One NH3 molecule in bond-switching model of amorphous SiO2 at normal density (TS geometry at one supercell's bottleneck, ringed by 9 Si and 9 O atoms and centred 2.46 Å from the nearest atom of the empty host, with a closest H–O contact of 2.33 Å) was studied in r2SCAN+rVV10 (remark: the glass is a bond-switching model), where its harmonic wavenumber of the guest with the glass held still (7th highest mode) equals 400 cm-1, its harmonic wavenumber of the guest with the glass held still (8th highest mode) equals 270 cm-1, its harmonic wavenumber of the guest with the glass held still (9th highest mode) equals 240 cm-1, its harmonic wavenumber of the guest with the glass held still (10th highest mode) equals 220 cm-1 and its harmonic wavenumber of the guest with the glass held still (11th highest mode) equals 190 cm-1.